DFT results

| formula | space group | method | result |
|---|---|---|---|
| K2PtAs2Se6 | P-3 | r²SCAN + spin-orbit coupling | spin splitting ΔEVB 0.00 meV; valence-band spin-splitting coefficient α 0.00 eV Å; conduction band spin-splitting energy 0.00 meV; k-linear conduction-band spin-splitting coefficient 0.00 eV Å |
| BiMgAuTe3 | P2_1/m | r²SCAN+rVV10 | DOS at EF with SOC 0.30 per eV per atom |
| Ca2Ag3RuO6 | C2/m | r2SCAN meta-GGA | distance to the convex hull 0.0 meV/atom; atomization energy per atom 4.56 eV atom⁻¹; volumetric mass density 5.58 g/cm3 |
| LiYbS2 | R-3m | r2SCAN meta-GGA | absolute value of the spin moment μS at the Yb site (SOC included) 0.68 μ_B |
| Y2BiWO8 | Cmmm | r2SCAN meta-GGA | average Bader charge of Y 2.28 e; average Bader charge of Bi 2.26 e; average Bader charge of W 3.15 e; average Bader charge of O -1.25 e |
| Y3IrO7 | P21/m | HSE06 hybrid DFT | computed direct band gap 1.77 eV |
| NdRhSn | P-62m | r2SCAN meta-GGA | shortest Rh–Sn distance 2.79 Å; shortest Nd–Rh distance 3.06 Å |
| Zr4IrAl | I422 | r2SCAN meta-GGA | reflectance at 450 nm 55 %; reflectance at 550 nm 57 %; reflectance at 633 nm 57 %; reflectance at 650 nm 59 % |